Calculated properties

Rh3Pt3Au2Zn4 (space group I4/mmm) (-2.4% uniaxial strain along [001]) was studied in r2SCAN meta-GGA, where its V/N equals 14 Å³ per atom. Within DFT-LDA, ScAu3Al2 (space group P4/mmm) is found to have a V/N of 16 Å³ per atom. Within PET-MAD-S 1.6 (machine-learned potential), YLiAu4 (space group R3m) is found to have a single-crystal elastic constant C44 of 24.68 GPa, a polycrystalline Poisson's ratio ν (Hill average) of 0.361, a polycrystalline longitudinal elastic wave velocity vl of 3.203 km/s, a transverse elastic wave velocity in the polycrystal of 1.494 km/s and a Debye temperature from elastic constants of 189.9 K. Within MS-B86bl, Hf3PtSe8 (space group P-3m1) (-1.6% biaxial strain in the (0001) plane) is found to have a calculated minimum direct band gap of 1.200 eV. Within optPBE-vdW, TiNi4 (space group I4/m) is found to have a formation enthalpy of -0.3 eV/atom. Rh6CuNiAl4 (space group I4/mmm) (-1.5% biaxial strain in the (100) plane) was studied in r2SCAN meta-GGA, where its N(E) within ~0.4 eV of EF equals 0.493 states/eV per atom, its spin polarisation near the Fermi level equals -25.60 %, its largest single-site spin moment (m_max) equals 1.143 μ_B, its E_strained − E_unstrained equals 7.859 meV/atom and its avg. in-plane stress (+ = tension) equals -6.673 GPa. Within vdW-DF, CaGa4 (space group I4/mmm) is found to have a formation enthalpy of -0.3 eV/atom. CaAl2GaSi (space group I4mm) was studied in HSE06 hybrid DFT (remark: without LO-TO splitting), where its highest-frequency Γ mode without LO–TO splitting equals 346 1/cm. SrCa2LaIr (space group P4/mmm) was studied in r2SCAN meta-GGA, where its V/N equals 37 Å³ per atom. Within GGA-PBEsol, BaNi2Cd (space group R-3m) is found to have a N(E) within ~0.2 eV of EF of 0.653 states/eV per atom and an average electron speed at the Fermi level of 4.584 10⁵ m/s. Within TASK, Fe3Rh (space group Pm-3m) (remark: not the ground state) is found to have a N(E) within ~0.2 eV of EF of 0.786 states/eV per atom, an average electron speed at the Fermi level of 3.228 10⁵ m/s, a spin polarisation near the Fermi level of -77.10 % and a largest single-site spin moment (m_max) of 3.218 μ_B. GaAl3As3Sb (space group Cm) was studied in WC, where its V/N equals 25 Å³ per atom. HfTiNS (space group P6_3mc) was studied in GGA-PBEsol, where its bulk modulus B0 equals 194 GPa. CaNbSbO6 (space group Cm) was studied in MACE-MPA-0 (machine-learned potential), where its GH equals 44.93 GPa, its Young's modulus (Voigt–Reuss–Hill average) equals 114.0 GPa, its maximum phonon frequency at Γ (simulation cell) equals 825.1 1/cm, its excess enthalpy over a mechanical mixture of C2/m CaNb2O6 and C2/m CaSb2O6 equals 18.62 meV/atom, its polycrystalline Poisson's ratio ν (Hill average) equals 0.268 and its polycrystalline longitudinal elastic wave velocity vl equals 5.634 km/s. Within HSE06 hybrid DFT, Ca2Cu2PAs (space group P-6m2) is found to have a formation enthalpy of -0.9 eV/atom. Within GW (G0W0@HSE06), ScInSe2 (space group P63/mmc) (+2% biaxial strain in the (0001) plane) is found to have a calculated minimum direct band gap of 2.142 eV. Within HSE12s, TaNbSi2C4 (space group P3m1) (-4.5% biaxial strain in the (10-10) plane) is found to have a V/N of 11 Å³ per atom. Within HSE06 hybrid DFT, AgZnGaSe3 (space group Cm) is found to have a formation enthalpy of -0.7 eV/atom. InBPSb (space group R3m) was studied in MACE-MPA-0+D3(BJ) (machine-learned potential), where its bulk modulus B0 equals 74 GPa. Within TASK, Tl2SiSe3 (space group P-1) is found to have a calculated minimum direct band gap of 3.194 eV. Experiment gives Si (diamond, Fd-3m) at ambient pressure a thermal conductivity of 1.5 W/(cm K). Si (space group C2/m) (at 0.5 GPa) was studied in r2SCAN meta-GGA, where its lowest ω_opt(Γ) (< 0 if imaginary) equals 97.62 1/cm, its average lattice thermal conductivity at 300 K equals 64.28 W/m·K and its isotropic average of the lattice thermal conductivity tensor at 300 K in the absence of isotopic disorder equals 66.90 W/m·K. Within HSE06 hybrid DFT, AgMnO2 (space group C2/m) (-2% biaxial strain in the (100) plane) (remark: not the ground state) is found to have a net magnetization of 1.0 μ_B/atom. YSi2NbO8 (space group I-4m2) was studied in GGA-PBEsol, where its formation enthalpy equals -3.0 eV/atom. MgZr2Ti (space group P4/mmm) was studied in PBEsol+DMFT, where its highest long-lived on-site d-electron moment in the paramagnetic (PM) phase equals 0.095 μ_B, its maximum instantaneous local moment of a d shell equals 1.627 μ_B and its m*/m_band equals 1.033.